DFT results

Compound; System; Theory; d(O–O) at the defect [angstrom]; ⟨d(Al–O)⟩ over 2 O neighbors of the defect Al [angstrom]
C-type Y2O3; Al_{Y}–O_{i} complex, charge 0, C1 symmetry; RPBE at r2SCAN's lattice; 1.502; 1.868